DFT results

Compound & Symmetry & System & Method & Result \\
\hline
ordered Sn$_{0.5}$Si$_{0.5}$C & P$\bar{4}$m2 & +1.6% biaxial strain parallel to (001) & PBE & average volume per atom 13.4 Å^3/atom \\
Cu3PS4 & Pm & +0.8% biaxial strain in the (001) plane & r2SCAN & calculated band gap 0.00 eV \\